Crystal; System; Method; Remark; Isotropic hyperfine parameter a for In-115 [MHz]; Principal value of A(¹¹⁵In) with the smallest magnitude [MHz]; Intermediate-magnitude principal value of the ¹¹⁵In hyperfine tensor [MHz]; Largest-magnitude principal value of the ¹¹⁵In hyperfine tensor [MHz]
amorphous InGaZnO4 (cooled at 3 K/ps); "In atom (neighbours O at 2.05, 2.14, 2.15, 2.15 and 2.31 Å; nearest metal Zn at 2.97 Å; 2.11 Å from the defect) with the most spin in its sphere at an O vacancy with one H 2.5 Å away (charge 0; as H on metal; the missing O was bonded to 3 In; the metals nearest to the vacant site are In at 2.1 Å, In at 2.1 Å, In at 2.2 Å, Zn at 2.9 Å and Ga at 3.5 Å)"; HSE06 on r2SCAN geometries; "not checked against measurements; a learned potential made the glass; it may ionize in a larger cell; this method's Ga and In couplings were 30 to 70% too small in two measured radicals; the isotropic part lacks core polarization; this form is never the stable one in HSE06"; 1239; 1190; 1192; 1334
amorphous In-Ga oxide (In:Ga = 1:1); "In atom (neighbours O at 2.07, 2.13, 2.21, 2.23, 2.27 and 2.30 Å; nearest metal Ga at 3.02 Å; 4.58 Å from the defect) at an O vacancy with one H 3.1 Å away (charge 0; as H on metal; the missing O was bonded to 1 In and 2 Ga; the metals nearest to the vacant site are Ga at 1.9 Å, Ga at 2.2 Å, In at 2.2 Å, Ga at 2.6 Å and Ga at 3.5 Å)"; HSE06 on r2SCAN geometries; "not checked against measurements; a learned potential made the glass; it may ionize in a larger cell; this method's Ga and In couplings were 30 to 70% too small in two measured radicals; the isotropic part lacks core polarization; this form is never the stable one in HSE06"; 119; 117; 117; 123
a-InGaZnO (In:Ga:Zn = 5:1:6); "In atom (neighbours O at 2.18, 2.19, 2.20, 2.25 and 2.28 Å; H at 2.06 Å; nearest metal Zn at 2.90 Å; 2.06 Å from the defect) at an O vacancy holding one H (charge 0; as H on metal; the missing O was bonded to 2 In and 2 Zn; nearest metals Zn at 1.9 Å, In at 2.0 Å, In at 2.0 Å, Zn at 2.3 Å and Zn at 3.1 Å)"; HSE06 on r2SCAN geometries; "not checked against measurements; a learned potential made the glass; it may ionize in a larger cell; this method's Ga and In couplings were 30 to 70% too small in two measured radicals; the isotropic part lacks core polarization; this form is never the stable one in HSE06"; 174; 163; 164; 195